Computed values

D022 TaNi3 in I4/mmm, (100) surface, 5.4 Å film | EAM (force field) | surface energy: 2.1 J/m2
Au-Cu compound AuCu3 in Pmmm, #47, (110) surface plane, 6.4 Å film | DFT-PBEsol | surface energy: 1.4 J/m2
VB in Pnma, (001) surface, 6.4 Å film | DFT-PBEsol | surface energy: 4.4 J/m2
(100)-oriented HgZn2SSe2 surface in I-4m2, #119, 8.0 Å film | SevenNet-l3i5 (machine-learned potential) | surface energy: 0.2 J/m2
V-Pd compound V2Pd3 in Cmcm, #63, (001) surface plane, 4.3 Å film | MS-B86bl (remark: doubtful: it includes the strain energy of another functional's geometry) | surface energy: 1.8 J/m2
ScRuCoP2 (scandium ruthenium cobalt phosphide) in I-4m2, #119, (100) surface plane, 5.7 Å film | DFT-HSE06 (remark: doubtful: it includes the strain energy of another functional's geometry) | surface energy: 2.1 J/m2
BaSrPtSi in R3m, (11-20) surface, 4.3 Å film | DFT-r2SCAN | surface energy: 0.6 J/m2
TlCoBiCl6 in P312, (11-20) surface, 10.0 Å film | r²SCAN+rVV10 (remark: doubtful: it includes the strain energy of another functional's geometry) | surface energy: 0.2 J/m2
(100)-oriented AgHg2BSe4 surface in I-4, #82, 11.5 Å film | DFT-r2SCAN | surface energy: 0.4 J/m2
LuCuAs2 in P4/nmm, (100) surface, 3.8 Å film | vdW-DF (remark: doubtful: it includes the strain energy of another functional's geometry) | surface energy: 0.9 J/m2
Sn3Se4 (tin selenide) in C2/m, #12, (110) surface plane, 7.6 Å film | DFT (LDA) (remark: doubtful: it includes the strain energy of another functional's geometry) | surface energy: 0.5 J/m2
(100)-oriented Mg3S2Se surface in Immm, #71, 5.6 Å film | DFT-PBEsol | surface energy: 1.1 J/m2